Task: estimate the r²SCAN+rVV10 result for an N atom (in C6H18N3Sn; bonded to 2 C and Sn; one of 3 alike) of the adsorbed product of the step Ge-H* + Sn(NMe2)4 → Ge-Sn(NMe2)3* + HNMe2 on hydrogen-passivated Ge(100)-2×1 surface with a single H on every dimer atom (θ = 0.78 nm⁻²) (remark: the product may have lower forms).
Answer: bond length N-C 1.45 Å, bond length N-Sn 2.03 Å and height above the adsorbate-free surface's top heavy atom 3.9 Å